First-principles data

Formula, Space group, Case, Functional, Remark, Result
W3SiO8, Immm, -, PET-OMAD-S (machine-learned potential), -, Hill-averaged shear modulus G_H 86.88 GPa; VRH-averaged elastic modulus E 236.8 GPa; highest Γ-point phonon frequency of the simulation cell 858.4 cm⁻¹; Poisson's ratio (Hill) 0.363; polycrystalline P-wave velocity 6.465 km s⁻¹; v_t (polycrystal) 2.998 km s⁻¹
Ag2CdSnS2Se2, No. 42, "substitutional O impurity at the S site (O_S), 1 in 8", r2SCAN, -, lattice parameter a 8.103 Å; length of lattice vector b 8.377 Å; unit-cell parameter c 12.05 Å; ⟨d⟩ from the doped site to its 4 NNs 2.249 Å; volume change per atom -2.576 %
Ag3Cu, No. 166, -, r2SCAN, -, lattice parameter a 2.850 Å; unit-cell parameter c 27.20 Å; mass per unit volume 10.08 g/cm^3; mean nearest-neighbour distance 2.727 Å; minimum atomic pair distance r_min 2.685 Å
LaPdSi, No. 194, -, PET-OMat-S (machine-learned potential), -, ΔE_f -0.92 eV/atom
MgPb2SSe2, Imm2, "(010) surface, 5.9 Å film", LDA, -, CBM depth below vacuum 3.62 eV
Ba3Al2Sn2, -, "(100)-oriented film, about 11 Å thick, with Cd for the outermost Al", rev-vdW-DF2, -, WF 3.21 eV
SnGe2SiSeS7, No. 1, -, LAK, doubtful: it includes the strain energy of another functional's geometry, "E_mix (ref. SnGe2SiSe8 and SnGe2SiS8, both P2) 7.185 meV per atom"
Mg2SSe, No. 59, "(100) facet, 7.5 Å film", HSE06@PBE, -, CBM depth below vacuum 3.31 eV
KAgF5, No. 12, "(100) facet, 4.2 Å film", mBEEF, -, WF 9.11 eV
Mg2Pt9Sb, No. 123, -, PBEsol, -, N(E) within ~0.4 eV of E_F 0.600 states/eV per atom
ZrS2, No. 11, "(100) facet, 19.2 Å film", r2SCAN+rVV10, -, surface energy 0.41 J m-2
MgLa2InN, No. 123, "neutral Mg vacancy defect (Vac_Mg), 30-atom cell", r2SCAN+D3(BJ)-ATM, -, N(E) within ~0.4 eV of E_F 0.478 states/eV per atom